DFT results

When the (10-10) surface of MoCrC2 (P-3m1) (7.3 Å film) is calculated with GGA-PBE (remark: doubtful), the electronic DOS in a window of about ±0.2 eV centered on the Fermi energy is 0.532 states/eV per atom. When Bi2La (110) (Cmce, #64) (thickness t = 4.6 Å) is calculated with vdW-DF-cx (remark: doubtful: it includes the strain energy of another functional's geometry), the surface energy σ is 0.7 J/m². We ran PBE+D4 on digold trisulfide (010) (Fdd2, #43) (thickness t = 10.8 Å) (remark: doubtful: it includes the strain energy of another functional's geometry) and found that its surface energy σ is 0.7 J/m². We ran r2SCAN meta-GGA on sodium metaantimonite (001) (C2/c, #15) (thickness t = 6.6 Å) and found that its conduction band minimum below the vacuum level is 3.0 eV. We ran GGA-PBEsol on a (11-20) film of AuPdSn2 (about 8 Å thick) and found that its WF is 4.5 eV. We ran GGA-PBE on a Mn dopant on a Fe site (Mn_Fe) (next to 4 B, 3 Co and 8 Fe) in B2CoFe3 (Fmm2, #42) (16.7% Mn-doped, +1.6% (010) epitaxial strain ({110} in tetragonal indexing)) and found that its electronic DOS in a window of about ±0.4 eV centered on the Fermi energy is 0.853 states/eV per atom, its near-E_F spin polarization is 0.27 %, its total spin moment m_s of the cell is 11.17 Bohr magnetons and its highest spin magnetic moment among all atomic sites is 1.762 Bohr magnetons. When the (001) surface of high-temperature clinoenstatite (MgSiO3) (C2/c) (9.9 Å film) is calculated with revPBE (remark: doubtful: it includes the strain energy of another functional's geometry), the surface energy σ is 1.0 J/m². We ran GGA-PBE on N8Si3Zr3 (R3, #146) and found that its directionally averaged hole effective mass (harmonic mean) is 1.536 m0. We ran DFT-LDA on AsGaInSb (11-20) (R3m, #160) (thickness t = 4.3 Å) and found that its calculated direct gap E_g,dir is 1.433 eV. When AgLiS (100) (Cmcm, #63) (thickness t = 6.8 Å) is calculated with PBE0@PBE, the calculated band gap is 3.7 eV. When molybdenum (111) (Im-3m, #229) (thickness t = 8.2 Å) is calculated with GGA-PBE, the electronic DOS in a window of about ±0.2 eV centered on the Fermi energy is 0.762 states/eV per atom. We ran PBE+D3(BJ)+SOC on AlAsIn2P2 (Cm, #8) (remark: doubtful: it includes the strain energy of another functional's geometry) and found that its E_f is -0.3 eV/atom.